First-principles data

- hexagonal AlN (aluminium nitride) in P6<sub>3</sub>mc, substitutional C on the Al site at a pure-edge threading dislocation (b = a), Burgers vector 1/3⟨11-20⟩, line along [0001], glide plane (1-100), core structure: 4 ring, one defect per 10.0 Å of line: dielectric-dependent r²SCAN hybrid on r²SCAN geometries (remark: the same calculation in r2SCAN missed its lab check in Si; the clean core has a lower form, which was corrected for; the core shifts or is rebuilt, so it depends on the defects' spacing) binding energy to the dislocation (positive if they attract, charge +1) 5.27 eV
- hydroxylated monoclinic ZrO2(-111), with 4.5 bridging OH per nm², surface Zr atom (bonded to 6 O, and to Cl of the adsorbate; 1.5 Å below the adsorbate-free surface's top heavy atom; one of 2 alike) beside intact adsorbed SiHCl3, coverage 0.75 per nm²: r²SCAN ΔSCF on r²SCAN+rVV10 geometries (remark: its lab check passed, but had no case like this; its calibration, in a metal, may not carry over; at best metastable, as a reacted form is lower; a bond of the surface opens; less sure for a transition metal in a compound) core-level Zr 3d5/2 binding energy (from the vacuum level of the adsorbate-free surface, calibrated to one measured line) 186.28 eV
- HF<sub>2</sub>⁻-mediated Sn–O bond scission in the SnO<sub>2</sub> model cluster Sn(OH)<sub>2</sub>F-OSn(OH)<sub>3</sub> in water, 3 additional explicit waters, etchant concentration 1 mol/L, via initial coordination of the entering group to the metal: B3LYP-D4/C-PCM (remark: this method missed its lab check; the metal has fewer neighbors than in many solids, so may react far more easily than its film; the metal may hold too few waters; ωB97M-V's barriers on metals are below measured ones; forms with a further bridge, which can be much lower, were left out) Gibbs energy rise at 25 °C (between the two points that set ωB97M-V's barrier) 84.4 kJ/mol
- amorphous In-Ga-Zn oxide (In:Ga:Zn = 5:1:3), O atom (bonded to 3 In and 1 Zn; 2.77 Å from the defect) at two interstitial H from a split H2 (charge 0; as one H on metal and a hydroxyl; the metals nearest to either H are Zn at 1.7 Å, Zn at 2.0 Å, In at 2.5 Å, In at 2.6 Å and In at 2.6 Å): HSE06 on r²SCAN geometries (remark: such values missed their lab check; a learned potential made the glass) quadrupole coupling C_Q of ¹⁷O -1.69 MHz